wurtzite ZnS (space group P6<sub>3</sub>mc) by HSE06+D3 → calculated band-gap energy 3.5 eV [measured: band gap 3.91 eV (2H, 2 K, gap at Gamma)]
Na<sub>2</sub>Ga<sub>2</sub>SiSe<sub>6</sub> (space group I4/mcm) by r2SCAN+rVV10, with faces that a learned potential relaxed and DFT didn't → energy of formation of a 5 nm nanocrystal based on surface slabs optimised with an ML potential instead of DFT -0.806 eV per atom